| crystal | space group | case | method | remark | effective mass of electrons [m₀] |
|---|---|---|---|---|---|
| ZnCdGeSiO6 | R3 | - | GGA-PBE | - | 0.25 |
| HfPtSSe3 | Pm | sheet, 2 layers | PBE+D3(BJ) | doubtful | 0.52 |